| crystal | system | theory | remark | Arrhenius activation energy of molecular desorption at 250 °C [eV] | log10 of the rate coefficient for molecular desorption in s⁻¹ at 150 °C | log10 of the rate coefficient for molecular desorption in s⁻¹ at 250 °C | log10 of the rate coefficient for molecular desorption in s⁻¹ at 350 °C |
|---|---|---|---|---|---|---|---|
| amorphous SiO2 with 4.1 OH/nm² | bis(cyclopentadienyl)dimethylhafnium adsorbed on a full inhibitor layer of acetic acid (bound by AcOH + OH* → C2H3O2* + H2O; 3.4 per nm²), less one molecule per cell,, simulation cell cross-section 1.45 nm² | transition-state theory on ωB97M-V//r2SCAN+rVV10 | not checked against measurements; one patch of a glass that a learned potential made; the slab has a lower form; with estimated vibrations | 0.77 | 8.6 | 10.4 | 11.5 |